| crystal | symmetry | system | observed | functional | remark | result |
|---|---|---|---|---|---|---|
| cesium sodium gallium arsenide Cs2NaGaAs2 | Ibam | - | - | r2SCAN+rVV10 | - | lowest optical vibration at Γ 49 cm⁻¹; highest vibration at Γ, with the longitudinal shift 226 cm⁻¹ |
| Li5Mg3Pd5Ge5 | R3m | - | - | r2SCAN | - | least plasma energy over polarisations 4.96 eV; share of sunlight that a flat surface absorbs 21 %; plasmonic quality −ε1/ε2 at 532 nm 3.01; reflectance at 532 nm 79 %; transmittance of daylight through a film 10 nm thick 71 %; contrast of the reflectance between polarisations at 532 nm 1 points |
| indium gallium oxide InGaO3 | R3m | temperature: 300, carriers: electrons, doping: 19 | InGaO3 (amorphous): electron mobility = 1 cm²/(V s) (film, 1e+18 carriers per cm³, 298 K, Hall mobility, approximate, 50% Ga cation content) | AMSET in r2SCAN | - | mobility of electrons at 300 K by AMSET 351 cm²/(V s); Seebeck coefficient with 10¹⁹ electrons per cm³ at 300 K by AMSET -106 μV/K; peak power factor with electrons at 300 K by AMSET 3.7 μW/(cm K²) |
| SnP2Se6 | R3 | - | - | an independent-particle absorption spectrum (r2SCAN, shifted to HSE06's gap) | by direct transitions alone, 0.27 eV above the indirect gap | photon energy at which absorption reaches 1 per μm 1.44 eV |
| cesium beryllium iodide Cs3Be2I7 | P6_3 | - | - | HSE06 | - | calculated least direct gap 4.06 eV; calculated band gap with spin-orbit coupling 3.78 eV |
| Y2Os | I4/mmm | - | - | phonons alone in PBEsol, at 300 K | - | mean free path of electrons at 300 K 19.7 nm |
| RaAcPt2 | P21/m | - | - | linear response in r2SCAN | - | electron-phonon coupling λ in r2SCAN 0.27 |
| Li7Mn2O6F3 | C2/m | - | - | r2SCAN+U | - | calculated band gap 2.97 eV |
| TlClO2 | Cmcm | - | - | r2SCAN | - | volume 19.4 Å³ per atom |
| silver mercury scandium iodide AgHgScI6 | P312 | - | - | HSE06 | - | calculated least direct gap 1.82 eV |
| Lu2IrPd intermetallic | Fm-3m | - | - | r2SCAN | - | net magnetic moment 0.00 μB per atom |
| cesium tungsten molybdenum oxide Cs6W2MoO12 | C2/c | - | - | r2SCAN | - | electronic permittivity 2.79; lowest optical vibration at Γ 10 cm⁻¹; highest vibration at Γ, with the longitudinal shift 928 cm⁻¹ |
| lithium magnesium bromide Li2MgBr4 | Pmn2_1 | - | - | r2SCAN, quasi-harmonic to first order | - | mean linear thermal expansion at 300 K by r2SCAN 32.8 10⁻⁶/K; mean Grüneisen parameter at 300 K by r2SCAN 0.80; thermal pressure coefficient at 300 K by r2SCAN 1.05 MPa/K |
| elpasolite-type K2NaGaF6 | Fm-3m | - | - | PBEsol | - | volume 14.1 Å³ per atom |
| ordered LiBeAs0.5P0.5 | P4/nmm | - | - | HSE06 | - | calculated band gap 1.51 eV |
| cesium neodymium oxide CsNdO2 | P6_3/mmc | - | - | r2SCAN | - | formation energy -2.77 eV per atom |
| La2LuSn intermetallic | P4/mmm | - | - | r2SCAN | - | formation energy -0.47 eV per atom |
| Nb3Au intermetallic | Pm-3n | - | - | r2SCAN | the magnetic order is undecided | largest atomic moment 0.14 μB; magnetisation 0.11 T; size of the spin polarisation at Fermi level 14 %; lead of parallel spins over the best other order 2 meV per magnetic atom |
| AsTe4I | P3m1 | - | - | HSE06 | - | calculated band gap 0.74 eV |
| actinium tin chloride Ac2SnCl2 | P-3m1 | - | - | r2SCAN+rVV10 | - | volume 33.6 Å³ per atom |
| Ti2TcB2 | P4/mbm | - | - | r2SCAN | - | resistivity at 300 K of a square wire 8 nm wide in r2SCAN 15.9 μΩ cm |
| BiSc(BO3)2 | R-3 | - | - | r2SCAN | - | formation energy -2.63 eV per atom |
| RbAu5P2 | I4/mmm | - | - | r2SCAN | - | volume 30.2 Å³ per atom |
| lanthanum rhodium silicide LaRh6Si4 | P-6m2 | - | - | PBEsol | - | logarithmic mean energy of the phonons that couple 21.4 meV; product of λ and the phonons' mean square energy 144 meV² |
| Tl2Te3Br | Cmcm | - | - | r2SCAN+rVV10 | - | width of the clear window above the lowest plasmon 0.00 eV; width of the hyperbolic range of photon energy 2.40 eV; chroma C* 26; lightness L* 85; redness a* -7; yellowness b* 25 |
| Ra2LuSbO6 | Fm-3m | - | - | DD-RSH-CAM with spin-orbit coupling | - | calculated excess of the least direct gap over the band gap by DD-RSH-CAM 0.00 eV |
| sodium lithium sulfide NaLiS | P6_3/mmc | - | - | r2SCAN | - | electronic permittivity by r2SCAN 3.68 |
| BaAuGa intermetallic | P-6m2 | - | - | r2SCAN | - | formation energy -0.67 eV per atom |
| mercurous perrhenate | P-1 | - | - | r2SCAN+rVV10, averaged at 300 K | - | mean hole mass 1.39 mₑ |
| rubidium lithium yttrium fluoride Rb2LiYF6 | Fm-3m | - | - | r2SCAN, of the electrons alone, at long wavelengths | - | refractive index 1.472; birefringence 0.000 |
| In2SiF6 | P-3m1 | - | - | HSE06 | - | calculated band gap 4.71 eV |
| barium iridium hydride BaIr2H7 | Cmmm | - | - | PBEsol | - | volume 9.3 Å³ per atom |